First-principles data

## ordered MoS0.5Se1.5 (space group P-1, #2)
PET-OMat-S (machine-learned potential) results
remark: doubtful: it includes the strain energy of another functional's geometry
formation enthalpy: -0.60 eV/atom

## Cu2CdGeSe2Te2 (space group C2, #5)
MACE-MPA-0 (machine-learned potential) results
formation enthalpy: -0.28 eV/atom

## Hf3Pd (space group Pm-3n, #223)
PBEsol results
formation enthalpy: -0.29 eV/atom

## LiCdInSe3 (space group Cm, #8)
HSE06 results
formation enthalpy: -0.92 eV/atom

## RuIr (space group Pmma)
r2SCAN results
formation enthalpy: -0.05 eV/atom

## CrZr2NbN4 (space group C2/m, #12)
BLYP results
remark: doubtful: it includes the strain energy of another functional's geometry
formation enthalpy: -1.31 eV/atom

## Mg2Y2Rh4SnSi3 (space group P-1), P-1 order with 42% unlike pairs
MACE-MPA-0 (machine-learned potential) results
formation enthalpy: -0.84 eV/atom

## ScPd2Al3 (space group P6/mmm, #191)
PBEsol results
formation enthalpy: -0.78 eV/atom

## Pt2Rh3Al5 (space group P4/mmm, #123)
r2SCAN results
formation enthalpy: -1.09 eV/atom

## YNaSn2S4 (space group P2/m)
SevenNet-l3i5 (machine-learned potential) results
formation enthalpy: -1.04 eV/atom

## Sc5AgAu4 (space group P4/mmm, #123)
LAK results
remark: doubtful: it includes the strain energy of another functional's geometry
formation enthalpy: -0.64 eV/atom

## TiPtO4 (space group P2/m, #10)
rev-vdW-DF2 results
formation enthalpy: -1.94 eV/atom

## ordered Ta0.5Nb0.5RuCo (space group Imm2, #44)
HSE06 results
remark: doubtful: it includes the strain energy of another functional's geometry
formation enthalpy: 0.15 eV/atom

## FeRh2Se4 (space group P-1)
HSE06 results
remark: doubtful: the cell isn't fully relaxed
formation enthalpy: -0.64 eV/atom

## Na2PbSiSe4 (space group I-42m, #121)
PET-MAD-S 1.6 (machine-learned potential) results
formation enthalpy: -0.83 eV/atom

## FeCoPd2 (space group Pmmm, #47)
SevenNet-l3i5 (machine-learned potential) results
formation enthalpy: -0.03 eV/atom